DFT results

Compound & Space group & System & Functional & Remark & Result \\
\hline
zinc germanium nitride (ZnGeN2) & I-42d, #122 & conduction electrons & r2SCAN + SOC & - & Seebeck coefficient at 900 K (doping 1e+18 per cm³) -428 μV/K; Seebeck coefficient at 900 K (doping 1e+19 per cm³) -237 μV/K; Seebeck coefficient at 900 K (doping 1e+20 per cm³) -87 μV/K \\
3R-zirconium dichloride & - & conduction electrons & r2SCAN + SOC & The undoped crystal's own electrons and holes change the coefficient by 10 μV/K or more up to 10¹⁹ per cm³ at 900 K, and the second set's often at heavier doping and lower temperature too. Those values hang on the gap, and on giving electrons and holes the same relaxation time. r2SCAN usually makes a gap too narrow. HSE06 gives these bands a gap of 1.36 eV & Seebeck coefficient at 900 K (doping 1e+18 per cm³) -240 μV/K; Seebeck coefficient at 900 K (doping 1e+19 per cm³) -550 μV/K; Seebeck coefficient at 900 K (doping 1e+20 per cm³) -369 μV/K; Seebeck coefficient at 900 K (doping 1e+21 per cm³) -181 μV/K \\
Ba3SrMg2Si4O14 & Cm, #8 & mobile holes (h⁺) & HSE06 + SOC & The holes are so heavy that they may hop rather than move in bands, which the calculation assumes & Seebeck coefficient at 900 K (doping 1e+18 per cm³) 854 μV/K; Seebeck coefficient at 900 K (doping 1e+19 per cm³) 656 μV/K; Seebeck coefficient at 900 K (doping 1e+20 per cm³) 457 μV/K; Seebeck coefficient at 900 K (doping 1e+21 per cm³) 259 μV/K \\
YPSe2S2 & P-1, #2 & mobile holes (h⁺) & HSE06 + SOC & - & Seebeck coefficient at 900 K (doping 1e+18 per cm³) 748 μV/K; Seebeck coefficient at 900 K (doping 1e+19 per cm³) 550 μV/K; Seebeck coefficient at 900 K (doping 1e+20 per cm³) 352 μV/K; Seebeck coefficient at 900 K (doping 1e+21 per cm³) 157 μV/K \\
gamma-calcium sulphate & P6222, #180 & mobile holes (h⁺) & r2SCAN + SOC & - & Seebeck coefficient at 900 K (doping 1e+18 per cm³) 810 μV/K; Seebeck coefficient at 900 K (doping 1e+19 per cm³) 612 μV/K; Seebeck coefficient at 900 K (doping 1e+20 per cm³) 414 μV/K; Seebeck coefficient at 900 K (doping 1e+21 per cm³) 219 μV/K \\
Dion–Jacobson CsNdTa2O7 & P4/mmm, #123 & conduction electrons & r2SCAN + SOC & - & Seebeck coefficient at 900 K (doping 1e+18 per cm³) -590 μV/K; Seebeck coefficient at 900 K (doping 1e+19 per cm³) -392 μV/K; Seebeck coefficient at 900 K (doping 1e+20 per cm³) -202 μV/K; Seebeck coefficient at 900 K (doping 1e+21 per cm³) -59 μV/K \\
cubic lanthanum gallate & - & mobile holes (h⁺) & r2SCAN + SOC & - & Seebeck coefficient at 900 K (doping 1e+18 per cm³) 939 μV/K; Seebeck coefficient at 900 K (doping 1e+19 per cm³) 741 μV/K; Seebeck coefficient at 900 K (doping 1e+20 per cm³) 542 μV/K; Seebeck coefficient at 900 K (doping 1e+21 per cm³) 344 μV/K \\
calcium titanium oxide (Ca2Ti3O8) & C2/m, #12 & mobile holes (h⁺) & HSE06 + SOC & - & Seebeck coefficient at 900 K (doping 1e+18 per cm³) 833 μV/K; Seebeck coefficient at 900 K (doping 1e+19 per cm³) 635 μV/K; Seebeck coefficient at 900 K (doping 1e+20 per cm³) 436 μV/K; Seebeck coefficient at 900 K (doping 1e+21 per cm³) 240 μV/K \\
copper tin phosphide (Cu4SnP10) & R3m, #160 & mobile holes (h⁺) & r2SCAN + SOC & The undoped crystal's own electrons and holes change the coefficient by 10 μV/K or more up to 10¹⁸ per cm³ at 600 K and up to 10¹⁹ at 900 K, and the second set's often at heavier doping and lower temperature too. Those values, of which some even have their sign reversed, hang on the gap, and on giving electrons and holes the same relaxation time. r2SCAN usually makes a gap too narrow. HSE06 gives these bands a gap of 1.04 eV & Seebeck coefficient at 900 K (doping 1e+18 per cm³) -134 μV/K; Seebeck coefficient at 900 K (doping 1e+19 per cm³) 424 μV/K; Seebeck coefficient at 900 K (doping 1e+20 per cm³) 367 μV/K; Seebeck coefficient at 900 K (doping 1e+21 per cm³) 183 μV/K \\
NASICON-type SrZr4(PO4)6 & - & mobile holes (h⁺) & r2SCAN + SOC & The holes are so heavy that they may hop rather than move in bands, which the calculation assumes & Seebeck coefficient at 900 K (doping 1e+18 per cm³) 855 μV/K; Seebeck coefficient at 900 K (doping 1e+19 per cm³) 657 μV/K; Seebeck coefficient at 900 K (doping 1e+20 per cm³) 458 μV/K; Seebeck coefficient at 900 K (doping 1e+21 per cm³) 260 μV/K \\
6H-rubidium magnesium hydride & - & conduction electrons & HSE06 + SOC & - & Seebeck coefficient at 900 K (doping 1e+18 per cm³) -513 μV/K; Seebeck coefficient at 900 K (doping 1e+19 per cm³) -317 μV/K; Seebeck coefficient at 900 K (doping 1e+20 per cm³) -137 μV/K \\
SbTeSe & C2/m, #12 & conduction electrons & HSE06 + SOC & - & Seebeck coefficient at 900 K (doping 1e+18 per cm³) -55 μV/K; Seebeck coefficient at 900 K (doping 1e+19 per cm³) -109 μV/K; Seebeck coefficient at 900 K (doping 1e+20 per cm³) -189 μV/K; Seebeck coefficient at 900 K (doping 1e+21 per cm³) -89 μV/K \\
barium copper hafnium selenide (Ba2Cu2HfSe5) & C2/m, #12 & mobile holes (h⁺) & r2SCAN + SOC & The undoped crystal's own electrons and holes change the coefficient by 10 μV/K or more up to 10¹⁸ per cm³ at 300 K, up to 10¹⁹ at 600 K and up to 10²⁰ at 900 K, and the second set's often at heavier doping and lower temperature too. Those values, of which some even have their sign reversed, hang on the gap, and on giving electrons and holes the same relaxation time. r2SCAN usually makes a gap too narrow. HSE06 gives these bands a gap of 0.67 eV & Seebeck coefficient at 900 K (doping 1e+18 per cm³) -66 μV/K; Seebeck coefficient at 900 K (doping 1e+19 per cm³) -28 μV/K; Seebeck coefficient at 900 K (doping 1e+20 per cm³) 188 μV/K; Seebeck coefficient at 900 K (doping 1e+21 per cm³) 126 μV/K \\
La2HfN2S2 & I4/mmm, #139 & conduction electrons & r2SCAN + SOC & The undoped crystal's own electrons and holes change the coefficient by 10 μV/K or more up to 10¹⁸ per cm³ at 900 K, and the second set's often at heavier doping and lower temperature too. Those values hang on the gap, and on giving electrons and holes the same relaxation time. r2SCAN usually makes a gap too narrow. HSE06 gives these bands a gap of 1.62 eV & Seebeck coefficient at 900 K (doping 1e+18 per cm³) -607 μV/K; Seebeck coefficient at 900 K (doping 1e+19 per cm³) -438 μV/K; Seebeck coefficient at 900 K (doping 1e+20 per cm³) -250 μV/K; Seebeck coefficient at 900 K (doping 1e+21 per cm³) -115 μV/K \\
RbCO2N5 & Cc, #9 & mobile holes (h⁺) & r2SCAN + SOC & The holes are so heavy that they may hop rather than move in bands, which the calculation assumes & Seebeck coefficient at 900 K (doping 1e+18 per cm³) 916 μV/K; Seebeck coefficient at 900 K (doping 1e+19 per cm³) 718 μV/K; Seebeck coefficient at 900 K (doping 1e+20 per cm³) 519 μV/K; Seebeck coefficient at 900 K (doping 1e+21 per cm³) 322 μV/K \\
SrAg2V4O12 & P4/nbm & holes & r2SCAN + SOC & The holes are so heavy that they may hop rather than move in bands, which the calculation assumes & Seebeck coefficient at 900 K (doping 1e+18 per cm³) 806 μV/K; Seebeck coefficient at 900 K (doping 1e+19 per cm³) 608 μV/K; Seebeck coefficient at 900 K (doping 1e+20 per cm³) 409 μV/K; Seebeck coefficient at 900 K (doping 1e+21 per cm³) 208 μV/K \\
PtAu2F6 & P21/c & electrons & HSE06 + SOC & - & Seebeck coefficient at 900 K (doping 1e+18 per cm³) -764 μV/K; Seebeck coefficient at 900 K (doping 1e+19 per cm³) -573 μV/K; Seebeck coefficient at 900 K (doping 1e+20 per cm³) -375 μV/K; Seebeck coefficient at 900 K (doping 1e+21 per cm³) -181 μV/K \\
Ru2Si3 & Pbcn & holes & r2SCAN + SOC & The undoped crystal's own electrons and holes change the coefficient by 10 μV/K or more up to 10¹⁸ per cm³ at 900 K, and the second set's often at heavier doping and lower temperature too. Those values hang on the gap, and on giving electrons and holes the same relaxation time. HSE06 gives these bands a gap of 1.08 eV & Seebeck coefficient at 900 K (doping 1e+18 per cm³) 278 μV/K; Seebeck coefficient at 900 K (doping 1e+19 per cm³) 305 μV/K; Seebeck coefficient at 900 K (doping 1e+20 per cm³) 144 μV/K; Seebeck coefficient at 900 K (doping 1e+21 per cm³) 60 μV/K \\
Pb4Zr3TiO12 & Cm & holes & r2SCAN + SOC & - & Seebeck coefficient at 900 K (doping 1e+18 per cm³) 731 μV/K; Seebeck coefficient at 900 K (doping 1e+19 per cm³) 533 μV/K; Seebeck coefficient at 900 K (doping 1e+20 per cm³) 337 μV/K; Seebeck coefficient at 900 K (doping 1e+21 per cm³) 156 μV/K \\
cobalt phosphosulfide (CoPS) & Pbca, #61 & conduction electrons & r2SCAN + SOC & The undoped crystal's own electrons and holes change the coefficient by 10 μV/K or more up to 10¹⁸ per cm³ at 900 K, and the second set's often at heavier doping and lower temperature too. Those values hang on the gap, and on giving electrons and holes the same relaxation time. r2SCAN usually makes a gap too narrow. HSE06 gives these bands a gap of 1.88 eV & Seebeck coefficient at 900 K (doping 1e+18 per cm³) -670 μV/K; Seebeck coefficient at 900 K (doping 1e+19 per cm³) -609 μV/K; Seebeck coefficient at 900 K (doping 1e+20 per cm³) -413 μV/K; Seebeck coefficient at 900 K (doping 1e+21 per cm³) -224 μV/K \\
HgCd2Te2Se & Cmc21, #36 & mobile holes (h⁺) & HSE06 + SOC & - & Seebeck coefficient at 900 K (doping 1e+18 per cm³) 500 μV/K; Seebeck coefficient at 900 K (doping 1e+19 per cm³) 426 μV/K; Seebeck coefficient at 900 K (doping 1e+20 per cm³) 236 μV/K; Seebeck coefficient at 900 K (doping 1e+21 per cm³) 82 μV/K \\
zinc beryllium telluride (Zn3BeTe4) & P-43m, #215 & conduction electrons & r2SCAN + SOC & - & Seebeck coefficient at 900 K (doping 1e+18 per cm³) -671 μV/K; Seebeck coefficient at 900 K (doping 1e+19 per cm³) -473 μV/K; Seebeck coefficient at 900 K (doping 1e+20 per cm³) -284 μV/K; Seebeck coefficient at 900 K (doping 1e+21 per cm³) -134 μV/K \\
calcium gallium arsenide (Ca3Ga2As4) & Pnnm, #58 & conduction electrons & r2SCAN + SOC & The undoped crystal's own electrons and holes change the coefficient by 10 μV/K or more up to 10¹⁹ per cm³ at 900 K, and the second set's often at heavier doping and lower temperature too. Those values hang on the gap, and on giving electrons and holes the same relaxation time. r2SCAN usually makes a gap too narrow. HSE06 gives these bands a gap of 0.77 eV & Seebeck coefficient at 900 K (doping 1e+18 per cm³) -283 μV/K; Seebeck coefficient at 900 K (doping 1e+19 per cm³) -385 μV/K; Seebeck coefficient at 900 K (doping 1e+20 per cm³) -218 μV/K; Seebeck coefficient at 900 K (doping 1e+21 per cm³) -52 μV/K \\
ordered SrSe0.5S0.5 & R-3m, #166 & conduction electrons & r2SCAN + SOC & - & Seebeck coefficient at 900 K (doping 1e+18 per cm³) -637 μV/K; Seebeck coefficient at 900 K (doping 1e+19 per cm³) -439 μV/K; Seebeck coefficient at 900 K (doping 1e+20 per cm³) -246 μV/K; Seebeck coefficient at 900 K (doping 1e+21 per cm³) -89 μV/K \\